First-principles data

crystal; symmetry; system; theory; remark; result
PtNiAl₂; Pmn2₁; -; LDA; -; density of states within about 0.4 eV of the Fermi energy 0.361 states/eV per atom
W3VS8; Pmm2; -; r2SCAN; -; density of states within about 0.4 eV of the Fermi energy 0.218 states/eV per atom
HfTiSi₄; Pm; -; LDA; -; density of states within about 0.4 eV of the Fermi energy 0.272 states/eV per atom
SrNbRu2Si2; P4mm; W substituting for Nb, 1 in 4; PBE; -; density of states within about 0.4 eV of the Fermi energy 0.728 states/eV per atom
ZrTiSi₂Ge₂; P2; -; MS2; -; density of states within about 0.4 eV of the Fermi energy 0.345 states/eV per atom
Ti₃InN₄; Pm-3m; C dopant on a N site (next to 6 Ti), substitution level 1/16; PBE; -; density of states within about 0.4 eV of the Fermi energy 0.436 states/eV per atom
ScAuGe; P6₃mc; -; PBE; doubtful; density of states within about 0.4 eV of the Fermi energy 0.232 states/eV per atom
Sn₂S₂SeTe; P3m1; -; vdW-DF-C09; -; density of states within about 0.4 eV of the Fermi energy 0.251 states/eV per atom
GeSi₉C₄; Cm; -; LDA; -; density of states within about 0.4 eV of the Fermi energy 0.102 states/eV per atom
WMoN₂; P3m1; neutral N vacancy (site 1 of 4), 32-atom supercell; PBE; -; density of states within about 0.4 eV of the Fermi energy 0.428 states/eV per atom
TaNbRu₃Co₃; P4mm; -; LDA; -; density of states within about 0.4 eV of the Fermi energy 1.152 states/eV per atom
TaNbPdS6; -; sheet; PBEsol; -; "density of states within about 0.4 eV of the Fermi energy 0.159 states/eV per atom; ΔE_mix vs. isostructural 2D Ta₂PdS₆ and 2D Nb₂PdS₆ -0.097 meV atom⁻¹"
ZrTa₅C₆; P-3m1; neutral Ta vacancy (site 1 of 3), 48-atom supercell; r2SCAN+D3(BJ); -; density of states within about 0.4 eV of the Fermi energy 0.246 states/eV per atom
TaMo₃S₆Se₂; Pm; N dopant on a S site (site 2 of 6), substitution level 1/12; PBE; doubtful; density of states within about 0.4 eV of the Fermi energy 0.253 states/eV per atom
Zr2CSe; R-3m; Pb substituting for Zr, 1 in 14; PBEsol; -; density of states within about 0.4 eV of the Fermi energy 0.300 states/eV per atom
TaWSe₄; P-6m2; neutral antisite Se on the W sublattice, 24-atom supercell; rev-vdW-DF2; -; density of states within about 0.4 eV of the Fermi energy 0.529 states/eV per atom
AgCuNiAl; F-43m; Pb dopant on an Al site, substitution level 1/8; LAK; -; density of states within about 0.4 eV of the Fermi energy 0.408 states/eV per atom
FeB-type TiSi; Pnma; Nb substituting for Ti, 25% Nb; PBE; doubtful: the average over energy may be far from the value at the Fermi level itself, and can even change the other way; density of states within about 0.4 eV of the Fermi energy 0.468 states/eV per atom
NbWS₃Se; Pmm2; -; rSCAN; -; density of states within about 0.4 eV of the Fermi energy 0.381 states/eV per atom
MnP-type nickel germanide; -; -; r2SCAN; -; density of states within about 0.4 eV of the Fermi energy 0.292 states/eV per atom
titanium monoselenide; Pnma; neutral native Se interstitial, 32-atom supercell; GFN1-xTB (tight binding); doubtful: it relaxed to a cell whose proportions differ from the given one's by over 8%; density of states within about 0.4 eV of the Fermi energy 2.816 states/eV per atom
CuAu-type NaBi; -; Zr dopant on a Na site, substitution level 1/16; LDA; -; density of states within about 0.4 eV of the Fermi energy 0.397 states/eV per atom
titanium disulfide; P-3m1; neutral Ti vacancy, 27-atom supercell; r2SCAN+rVV10; -; density of states within about 0.4 eV of the Fermi energy 0.343 states/eV per atom
YTiSi; P4/nmm; Al substituting for Si, 25% Al; WC; -; density of states within about 0.4 eV of the Fermi energy 1.165 states/eV per atom
PdAuAg6; P4/mmm; -; r2SCAN; -; density of states within about 0.4 eV of the Fermi energy 0.239 states/eV per atom
MoReS3Se; P3m1; Sb substituting for Se, 1 in 4; optB88-vdW; doubtful: the cells may differ in a second way, such as a distortion that only some of them made, so their differences needn't come from the stated change; density of states within about 0.4 eV of the Fermi energy 0.265 states/eV per atom
TaNb2C3; I4/mmm; neutral C-on-Nb antisite, 30-atom cell; PBEsol; -; density of states within about 0.4 eV of the Fermi energy 0.298 states/eV per atom
Hf3Si2; P4/mbm; Zr substituting for Hf (6-fold site), 8.33% Zr; r2SCAN; -; density of states within about 0.4 eV of the Fermi energy 0.636 states/eV per atom
CsOs₂O₆; I4₁/amd; N dopant on an O site, substitution level 1/24; r2SCAN+D3(BJ); -; density of states within about 0.4 eV of the Fermi energy 0.505 states/eV per atom
MoN; P31c; neutral N vacancy (site 2 of 2), 48-atom cell; LDA; -; density of states within about 0.4 eV of the Fermi energy 0.417 states/eV per atom
PtSeTe; P3m1; neutral antisite Te on the Se sublattice, 27-atom supercell; r2SCAN+D3(BJ); -; density of states within about 0.4 eV of the Fermi energy 0.297 states/eV per atom
body-centered cubic lead; -; -; LDA; -; density of states within about 0.4 eV of the Fermi energy 0.527 states/eV per atom